Computed values

Q: What does PBE+D3(BJ) give for Mo₃ReS₈ in Pmm2 (+3% axial strain along [100] at fixed cross-section)?
A: The mean NN distance is 2.392 Å, the shortest Mo nearest-neighbour distance is 2.398 Å and the maximum first-shell Mo–neighbour separation r_max is 2.429 Å.

Q: What does rev-vdW-DF2 give for SbBN2 in P-3m1 (+4.5% uniaxial strain along [0001], other dimensions held)?
A: The mean NN distance is 1.844 Å, the shortest B nearest-neighbour distance is 1.652 Å and the maximum first-shell B–neighbour separation r_max is 1.652 Å.

Task: estimate the DFT (PBE) result for AlHf₂O₈V in I-4 (ε_biax = +3.6% in the (001) plane, all other strains zero).
Answer: mean NN distance 1.890 Å, shortest V nearest-neighbour distance 1.774 Å and maximum first-shell V–neighbour separation r_max 1.774 Å

Task: estimate the DFT (PBE) result for FeNi in C2/m (+1.6% axial strain along [001] at fixed cross-section).
Answer: mean NN distance 2.469 Å, shortest Ni nearest-neighbour distance 2.469 Å and maximum first-shell Ni–neighbour separation r_max 2.602 Å

Task: estimate the DFT (PBEsol) result for BrCo₂N in P-4m2 (with the lattice vectors of Co₂NCl).
Answer: mean NN distance 1.907 Å and average Br-site bond length (4 nearest neighbors) 2.369 Å

Q: What does r2SCAN meta-GGA give for CdGaInSe₄ in I-4 (ε_biax = -4.5% in the (110) plane, all other strains zero)?
A: The mean NN distance is 2.447 Å, the shortest Se nearest-neighbour distance is 2.383 Å and the maximum first-shell Se–neighbour separation r_max is 2.629 Å.

Q: What does DFT (PBEsol) give for cesium hexabromoselenate in Fm-3m (ε_biax = +1% in the (001) plane, all other strains zero)?
A: The mean NN distance is 2.849 Å, the shortest Br nearest-neighbour distance is 2.577 Å and the maximum first-shell Br–neighbour separation r_max is 2.579 Å.

Q: What does DFT (PBEsol) give for CdN₂Si in P3m1 (with the lattice vectors of ZnSiN₂)?
A: The mean NN distance is 1.759 Å and the average Cd-site bond length (4 nearest neighbors) is 2.050 Å.

Q: What does DFT (PBE) give for AlGaPSb in R3m (with the lattice vectors of GaAlAsSb)?
A: The mean NN distance is 2.512 Å and the average P-site bond length (4 nearest neighbors) is 2.525 Å.

Q: What does rev-vdW-DF2 give for FePSe3 in C2/m (on the lattice of FePS3) (remark: doubtful)?
A: The mean NN distance is 2.270 Å and the mean distance between the Se site and its first-shell neighbors is 2.265 Å.

Q: What does PBE+D3(BJ) give for Ga₅In₃Se₇Te in Cm (ε_biax = +2.4% in the (100) plane, all other strains zero)?
A: The mean NN distance is 2.542 Å, the shortest Te nearest-neighbour distance is 2.660 Å and the maximum first-shell Te–neighbour separation r_max is 2.820 Å.

Task: estimate the DFT (PBEsol) result for Cs2LiInCl6 in P4/mmm (+3.6% uniaxial strain along [110], other dimensions held).
Answer: mean NN distance 2.719 Å, shortest Cs nearest-neighbour distance 3.449 Å and maximum first-shell Cs–neighbour separation r_max 3.449 Å

Task: estimate the DFT (PBE) result for Ca5Ge3H in I4/mcm (+6.75% shear strain between [100] and [001]).
Answer: mean NN distance 2.562 Å, shortest Ge nearest-neighbour distance 2.581 Å and maximum first-shell Ge–neighbour separation r_max 3.942 Å

Q: What does DFT (PBEsol) give for lithium orthoantimonate in Pmn2₁ (with the lattice vectors of Li₃AsO₄)?
A: The mean NN distance is 1.878 Å and the average Sb-site bond length (4 nearest neighbors) is 1.884 Å.

Q: What does DFT (PBE) give for O₃TiY in P6₃/mmc (with the lattice vectors of YScO₃)?
A: The mean NN distance is 2.101 Å and the average Ti-site bond length (5 nearest neighbors) is 2.056 Å.

Task: estimate the DFT (PBE) result for marcasite-type nickel diantimonide (ε_biax = -1.5% in the (010) plane, all other strains zero).
Answer: mean NN distance 2.538 Å, shortest Ni nearest-neighbour distance 2.538 Å and maximum first-shell Ni–neighbour separation r_max 2.567 Å

Task: estimate the DFT (PBEsol) result for AsGaInSb in Pm (ε_biax = -4.5% in the (010) plane, all other strains zero).
Answer: mean NN distance 2.480 Å, shortest As nearest-neighbour distance 2.378 Å and maximum first-shell As–neighbour separation r_max 2.575 Å

Task: estimate the DFT (PBEsol) result for Al₃CoNi₃Pt in Pm (+4.5% shear deformation between [001] and [010]).
Answer: mean NN distance 2.415 Å, shortest Pt nearest-neighbour distance 2.549 Å and maximum first-shell Pt–neighbour separation r_max 2.770 Å

Task: estimate the DFT (PBEsol) result for O₇Sn₄Te in Pmm2 (with the lattice vectors of Zr₄O₇Te).
Answer: mean NN distance 2.110 Å and mean distance between the Sn site and its first-shell neighbors 2.163 Å

Q: What does DFT (PBEsol) give for GeMg₄O₈Si in F-43m (with the lattice vectors of Mg₄SnSiO₈)?
A: The mean NN distance is 1.850 Å and the average Ge-site bond length (4 nearest neighbors) is 1.806 Å.

Task: estimate the DFT (PBEsol) result for Cd₃SeTe₂ in Imm2 (+2.4% shear deformation between [010] and [100]).
Answer: mean NN distance 2.690 Å, shortest Cd nearest-neighbour distance 2.634 Å and maximum first-shell Cd–neighbour separation r_max 2.803 Å

Q: What does DFT (PBE) give for a 2D form of Ge₂P₃Si (biaxial strain ε∥ = +3%)?
A: The mean NN distance is 2.356 Å, the thickness excluding van der Waals radii is 4.792 Å, the shortest Ge nearest-neighbour distance is 2.385 Å and the maximum first-shell Ge–neighbour separation r_max is 2.502 Å.

Q: What does DFT (PBE) give for zirconium molybdate in C2/c (ε_biax = +3% in the (010) plane, all other strains zero)?
A: The mean NN distance is 1.846 Å, the shortest O nearest-neighbour distance is 1.682 Å and the maximum first-shell O–neighbour separation r_max is 2.501 Å.

Q: What does DFT (PBEsol) give for AlInO₆Sc₂ in P-6m2 (with the lattice vectors of Sc₂GaAlO₆)?
A: The mean NN distance is 1.939 Å and the average In-site bond length (5 nearest neighbors) is 1.978 Å.